Simulation summary

compound	space group	case	method	remark	result
LiGaS2 (010)	No. 33	atoms: as cut	r²SCAN+rVV10	-	semilocal ionization energy 6.12 eV; electron affinity (semilocal DFT) 2.45 eV
AgCuCdSiS4	No. 82	-	HSE06+D3	-	ΔE_f -0.59 eV per atom
CuGaSiSe4	No. 82	-	HSE06	-	computed E_g 2.68 eV
ordered Hf0.5Zr4.5In (100)	No. 38	-	the study of adsorption in HSE06 (starting from r²SCAN's structures)	-	HSE06 adsorption energy of H -1.40 eV; adsorption energy E_ads of OH calculated with the HSE06 hybrid functional -2.569 eV; difference in adsorption energy (H minus OH) at the HSE06 level 1.17 eV
Ag24CoP24S23	No. 1	-	r2SCAN	the magnetic order is undecided	largest local moment 1.50 Bohr magnetons; saturation magnetic polarisation J_s 0.01 T; energy of the lowest non-ferromagnetic order relative to the ferromagnetic state -1 meV per magnetic atom
SrLaMnSbO6	No. 4	-	r²SCAN+U	-	largest local moment 4.19 Bohr magnetons; saturation magnetic polarisation J_s 0.00 T; energy of the lowest non-ferromagnetic order relative to the ferromagnetic state -14 meV per magnetic atom
Gd3InO6	R-3	-	r²SCAN+rVV10, with faces that a learned potential relaxed and DFT didn't	-	energy of formation of a 5 nm nanocrystal based on surface slabs optimised with an ML potential instead of DFT -3.135 eV per atom
FeAl3Si2	No. 60	-	r2SCAN	-	elastic shear modulus 90 GPa; Young's modulus 217 GPa
VCuAl2	P4/mmm	-	r2SCAN	-	elastic shear modulus 71 GPa; Young's modulus 179 GPa
HfTeO5	Cc	(111) surface	r²SCAN+rVV10	-	γ_surf 1.23 J m-2
Pd13S2	No. 2	-	r2SCAN	-	elastic shear modulus 23 GPa; Young's modulus 65 GPa
NdFeRu (001)	No. 74	-	r²SCAN+rVV10	-	γ_surf 1.82 J m-2
Zr4Al3	P6/mmm	-	r2SCAN	-	net magnetic moment μ 0.00 μB per atom
AgBiP2S6	No. 2	-	r²SCAN+rVV10	-	net magnetic moment μ 0.00 μB per atom
TlPd2Se3	No. 164	-	r²SCAN+rVV10	-	bulk modulus B_0 38 GPa
YCrO4F	No. 14	-	HSE06	-	computed E_g (direct) 3.99 eV; computed fundamental gap including spin–orbit effects 3.92 eV
Ho4Ni10In21	No. 12	H in an interstitial position	r2SCAN	4f moments left out	E_b of one added H atom -0.09 eV; V(host + one H atom) − V(host) 3.1 Å^3; change in total magnetic moment of the cell on adding one H atom 0.00 Bohr magnetons
Sc2SnO5	C2/c	-	r2SCAN	-	net magnetic moment μ 0.00 μB per atom
La2SbTe3	P4/nmm	(001) surface	r²SCAN+rVV10	-	γ_surf 0.51 J m-2
BaSn3O4	No. 190	-	r2SCAN	-	direction-averaged CLTE at room temperature (full QHA with r2SCAN) 16.8 10⁻⁶/K; degree of cancellation of the positive thermal expansivity contribution by negative-γ phonon modes at room temperature (r2SCAN meta-GGA) 0.00 %; r²SCAN coefficient of thermal expansion along the direction of lowest expansion at room temperature 11.0 10⁻⁶/K; maximum coefficient of linear thermal expansion in any direction at room temperature (r2SCAN) 17.6 10⁻⁶/K
ZrMoP	No. 189	-	r2SCAN	-	ΔE_f -1.07 eV per atom
Ag2SiTeS2 (010)	No. 44	-	r²SCAN+rVV10	-	IP 5.26 eV
MgCoSi2	Cmcm	-	r2SCAN	-	crystal density 3.98 g/cm³; formation energy with respect to competing phases 125 meV atom⁻¹; cohesive energy (E_coh) 4.16 eV per atom; DOS(E_F) 0.40 per eV per atom
wurtzite-derived Mg2PN3	-	-	the study of doping limits (r²SCAN+rVV10, against HSE06's band edges)	-	n-type dopability limit below the conduction-band minimum (CBM) 1.31 eV; lowest Fermi level attainable by p-type doping, referenced to the VBM -0.09 eV; lower of the n-type and p-type doping limits -0.09 eV